First-principles data

formula  space group  system  functional  remark  substitution energy [eV]
NbMo3Se8  P-6m2  S substituting for Se (site 2 of 4), 1 in 24  SevenNet-l3i5 (machine-learned potential)  doubtful: it includes the strain energy of another functional's geometry  -0.16
SrRhZnIn  R3m  Ir substituting for Rh, 1 in 8  SevenNet-0 (machine-learned potential)  -  0.34
CaPt7Sb2P2  I4/mmm, tetragonal  lead-for-antimony substitution (Pb_Sb), 1 in every 4 substituted  hybrid DFT (HSE06)  -  0.40
CaPt3B  P-6m2  Ga substituting for B, 1 in 6  DFT (PBEsol)  -  0.09